Simulation summary

GdHg, (110) slab, thickness ≈ 13 Å by DFT-PBEsol → net magnetic moment μ 3.68 μ_B/atom
rhombohedral InSbTe$_2$ (space group No. 166), (10-10) surface, 6.4 Å thick film by HISS (remark: doubtful: it includes the strain energy of another functional's geometry) → specific surface energy 0.18 J/m2
YNbIr2Sb2 (space group Pmn21) by DFT-PBEsol → volume per atom 21.1 Å³/atom
orthorhombic Ca$_5$InSi$_2$ (space group No. 69) by DFT-PBEsol → density of states within about 0.4 eV of the Fermi energy 0.620 states/eV per atom
monoclinic Tl$_4$ZrTe$_4$ (space group No. 12), (1 1 0) surface, 8.1 Å thick film by DFT (LDA) → valence band maximum below the vacuum level 4.68 eV
hexagonal Hf$_6$ZrTi$_2$ (space group No. 191), (10-10) surface, 12.6 Å thick film by DFT-PBEsol → work function 3.46 eV
hexagonal SrTa$_4$O$_{11}$ (space group No. 182), Cu$_{\mathrm{Ta}}$ (site 1 of 2), 1 in every 8 substituted by DFT (LDA) (remark: doubtful: it includes the strain energy of another functional's geometry) → substitutional energy 12.54 eV
cubic MgScNi$_4$ (space group No. 216), Zn$_{\mathrm{Ni}}$, 1 in every 16 substituted by vdW-DF-C09 (remark: doubtful: it includes the strain energy of another functional's geometry) → substitutional energy -0.01 eV
tetragonal YHfSb (space group No. 129) by MN12-SX → density of states within about 0.4 eV of the Fermi energy 0.597 states/eV per atom
RhPt2Zn (space group I4/mmm), (100) surface, 3.8 Å film by HSEsol → density of states within about 0.2 eV of the Fermi energy 0.431 states/eV per atom, spin polarization P close to the Fermi level -30.91 %, maximum spin magnetic moment on a single atom 0.811 Bohr magnetons
tetragonal Zr$_2$N$_2$O (space group No. 139), (1 0 1) surface, 11.3 Å thick film by vdW-DF2 → valence band maximum below the vacuum level 5.34 eV
tetragonal ZrMoN (space group No. 129), (1 0 0) surface, 8.0 Å thick film by DFT-PBEsol → computed bandgap energy 0.00 eV